Computed values

r²SCAN+U predicts that SrLa2CoO6 (space group Cmmm) has a volume of 16 Å³ per atom. r²SCAN+U gives hexagonal V2Cu5O9 (space group P-6m2, hexagonal) a volume of 18 Å³ per atom. DFT-r2SCAN gives cubic Tc2La2O7 (space group Fd-3m, cubic) a volume of 13 Å³ per atom. DFT-r2SCAN predicts that orthorhombic NiTiGe (space group Pnma, orthorhombic) has a bulk modulus of 172 GPa. DFT-r2SCAN predicts that cubic MnMoTi2 (space group Fm-3m, cubic) has a bulk modulus of 133 GPa. DFT-r2SCAN gives Y4CoSi2 (space group I4/mmm) a magnetic moment of 0.0 μB per atom. DFT-r2SCAN gives thiospinel Rh2CoS4 a formation energy of -0.6 eV per atom. DFT-HSE06 predicts that monoclinic Zn2PN3 (space group Cc, monoclinic) has a calculated least direct gap of 4.07 eV. DFT-HSE06 gives triclinic SrRbSi2NH6F22 (space group P1, triclinic) a calculated band gap of 7.0 eV. DFT-r2SCAN gives CuFe5N4 (space group Cmc21) a density of 6.00 g/cm³, an energy above competing phases of 85 meV/atom, a cohesive energy of 4.68 eV/atom and a states at Fermi level of 0.22 per eV per atom. r²SCAN+U predicts that triclinic Ti3Fe4O12 (space group P1, triclinic) has a formation energy of -2.3 eV per atom. DFT-r2SCAN predicts that cubic NiCo4 (space group P2_13, cubic) has a bulk modulus of 211 GPa. r²SCAN+rVV10 gives Na2Si2O5·10H2O (space group C2) (no spin) a volume of 8 Å³ per atom. r²SCAN+rVV10 gives tetragonal GaCuGe2P4 (space group I-4, tetragonal) (non-spin-polarized) a calculated band gap of 0.9 eV. r²SCAN+U, by a search for non-collinear orders gives monoclinic FeTlO2 (space group P2_1, monoclinic) a net moment with spins free to turn of 0.00 μB per formula unit. DFT-r2SCAN gives AuAl5Si4 (space group Pmm2) a volume of 18 Å³ per atom. DFT-r2SCAN gives tetragonal RuAlO4 (space group P-42_1m, tetragonal) a shear modulus of 115 GPa and a Young's modulus of 297 GPa. DFT-r2SCAN predicts that orthorhombic MoTiSi2 (space group Pmc2_1, orthorhombic) has a formation energy of -0.6 eV per atom. DFT-r2SCAN predicts that hexagonal AgTaBa (space group P6_3/mmc, hexagonal) has a density of 7.47 g/cm³, an energy above competing phases of 1109 meV/atom, a cohesive energy of 3.36 eV/atom and a states at Fermi level of 0.54 per eV per atom. DFT-r2SCAN gives tetragonal Fe2MgSr (space group I4/mmm, tetragonal) (remark: the magnetic order is undecided) a magnetic moment of 1.3 μB per atom. DFT-r2SCAN gives monoclinic Cd4Hg3Te6I2 (space group Cm, monoclinic) a shear modulus of 9 GPa and a Young's modulus of 25 GPa. r²SCAN+rVV10 predicts that the (100) surface of MgAl2Se4 (space group Fd-3m) (remark: may be polar) has a surface energy of 0.8 J/m². r²SCAN+rVV10 gives triclinic Ni3Fe3Sb4 (space group P-1, triclinic) a volume of 16 Å³ per atom. r²SCAN+rVV10 predicts that orthorhombic Pb3O2 (space group Pbcm, orthorhombic) has a formation energy of -1.0 eV per atom.